DFT results

Within PET-MAD-S 1.6 (machine-learned potential), Sn3Ge2Si [Imm2] is found to have a G_Hill of 29.75 GPa, a Young's modulus (Voigt–Reuss–Hill average) of 74.95 GPa, an isotropic Poisson ratio (VRH) of 0.260, a Vickers hardness (empirical model) of 4.492 GPa, an isotropic aggregate VP of 4.199 km s⁻¹ and a S-wave velocity of the polycrystalline material of 2.392 km s⁻¹. Mg2PdAg [Fm-3m] was studied in DFT (r2SCAN), where its bulk modulus equals 87 GPa. Within PET-MAD-S 1.6+D3(BJ) (machine-learned potential), Zr3N4 [Pnma] is found to have a lowest q = 0 optical phonon frequency ν_opt (minus sign if imaginary) of 61.96 cm^-1. MgZr3Ir2NiAl2 [Amm2, No. 38] was studied in DFT (r2SCAN), where its average volume per atom equals 17 Å3/atom. AlB2-type CrB2 [P6/mmm] was studied in PBEsol+DMFT, where its largest paramagnetic-state d-shell local moment at long times equals 1.055 Bohr magnetons, its max. instantaneous d moment equals 2.147 Bohr magnetons and its quasiparticle mass enhancement equals 2.602. Within r2SCAN+SOC, In2GeS [I-42d] is found to have a me* of 0.03 m0. Within hybrid DFT (HSE06), NbAlCo4 [F-43m] is found to have a net spin moment of 1.0 Bohr magnetons per atom. Within DFT (r2SCAN), LiSc2BiO6 [R3] (at 8 GPa) is found to have an average volume per atom of 11 Å3/atom. PdNiCuGa [I-4m2, No. 119] was studied in MACE-MPA-0 (machine-learned potential), where its bulk modulus equals 156 GPa. magnesium thiogallate [Cmcm, No. 63] was studied in hybrid DFT (HSE06) (remark: doubtful: it includes the strain energy of another functional's geometry), where its enthalpy of formation equals -0.8 eV/atom. Within DFT (PBEsol), ordered In0.4Al0.6As0.8Sb0.2 [R3m, No. 160] (remark: without LO-TO splitting) is found to have a highest optical phonon frequency at Γ of 369 cm^-1. Within DFT (r2SCAN), ordered Cd0.4Zn0.6S0.4Se0.6 [Imm2, No. 44] is found to have a directional harmonic mean hole mass ⟨1/mh*⟩⁻¹ of 0.353 m0. MgAu2ZnAl [P3m1, No. 156] was studied in PBEsol+D3(BJ), where its enthalpy of formation equals -0.4 eV/atom. Within vdW-DF3-opt2, BaLaPd2P2 [P-3m1, No. 164] is found to have a calculated energy gap of 0.0 eV. Sr2CaAg3 [P4/mmm, No. 123] was studied in DFT (LDA), where its mean density of states in a window of roughly ±0.2 eV centred on EF equals 0.784 states/eV per atom. Within hybrid DFT (HSE06), Cs5ClI4 [Immm] is found to have a calculated energy gap of 4.9 eV.